Simulation summary

Calculations on HCl adsorbed on Al-terminated θ-CuAl2(001) precovered with 13.7 O per nm² (1.46 nm² cell) with RPBE//rev-vdW-DF2 (remark: the same calculation in rev-vdW-DF2 missed its lab check on clean surfaces; the surface itself rearranges; the layer rearranges into a lower form than its reference; an adsorbed state may be short-lived; the layer has a lower arrangement that the search missed; may include a further rebuilding of the surface; it binds differently on the clean surface) yield a shift in adsorption energy vs. the clean surface (positive if weaker) of 0.80 eV. With PBEsol ΔSCF on r²SCAN+rVV10 geometries, we obtain for a Hf atom (in Cl2HHf; bonded to H and 2 Cl, and to 2 O of the surface) of the adsorbed product of the step O-HfCl3* + H2 → O-HfHCl2* + HCl (earlier: HfCl4 binds at O-H and loses Cl as HCl) on silanol-terminated SiO2 (α-cristobalite, (101) face) with 4.9 single ≡Si–OH sites per nm² (at a coverage of 0.61/nm²) (remark: not checked against measurements; the product may have lower forms; less sure for a transition metal in a compound) a Hf 4f7/2 binding energy shift relative to Hf bonded to 4 Cl in gas-phase HfCl4 of -1.47 eV. With PBE0-D3(BJ)//ωB97X-D3(BJ), we obtain for the gas-phase dissociative ionization e⁻ + SnMe3(dmae) → SnMe3 + dmae⁺ (rearranged) + 2 e⁻ (dmae: 2-dimethylaminoethoxo) (remark: not checked against measurements) a thermochemical threshold E_th(0 K) of 8.39 eV. With rev-vdW-DF2, we obtain for rhombohedral aluminum trifluoride (remark: not checked against measurements) a formation enthalpy of -3.67 eV per atom. As measured, it has a formation enthalpy of -1510.4 kJ/mol (hexagonal, 298 K). Calculations on non-polar orthorhombic (Pbcn) HfO2 with Sn on 6.25% of the cation sites and uncompensated vacancies on 3.12% of the O sites (zero external stress, random alloy modelled by one Hf30Sn2O62 SQS) with r²SCAN+rVV10 yield a unit-cell volume per cation site of 36.27 Å3. Calculations on the gas-phase dissociative electron attachment e⁻ + HfBr(NMe2) → Hf(NMe2) + Br⁻ with PBE0-D3(BJ)//ωB97X-D3(BJ) (remark: not checked against measurements; the spin-orbit correction may lower a closed shell slightly too much) yield a thermochemical threshold E_th(0 K) of 1.29 eV. Calculations on the aqueous cleavage of the Si-N bond of Si(NH2)2(OH)-NHSiH3 (a cluster model of silicon nitride) by HF (3 further explicit waters, etchant at 1 mol/L, associative path) with ωB97M-V/SMD//B3LYP-D4 (remark: this method missed its lab check) yield an electronic energy of the reactant complex relative to the isolated reactants of -65.5 kJ mol⁻¹, an electronic energy change from the separated reactants to the first transition state (forming the Si-O bond) of -49.4 kJ mol⁻¹, an E_el(INT1, adduct) − E_el(separated reactants) of -73.7 kJ mol⁻¹, an electronic energy of the second saddle point (H transfer) relative to the separated-reactant asymptote of -72.5 kJ mol⁻¹, an INT2 (adduct) electronic energy relative to infinitely separated reactants of -77.6 kJ mol⁻¹ and a ΔE‡ of TS3 for 3 H transfers, measured from the separated reactants of -51.9 kJ mol⁻¹. With scalar-relativistic r²SCAN, we obtain for the Xe–Hf pair (neutral atoms, isolated) (collision: head-on, energy: CM frame, electronic state: lowest found) (remark: not checked against measurements; lacks spin-orbit coupling, which matters here) a closest-approach distance at 1 eV of 2.586 Å, a closest-approach distance at 3 eV of 2.272 Å, a closest-approach distance at 10 eV of 1.931 Å, a closest-approach distance at 30 eV of 1.620 Å and a closest-approach distance at 100 eV of 1.287 Å.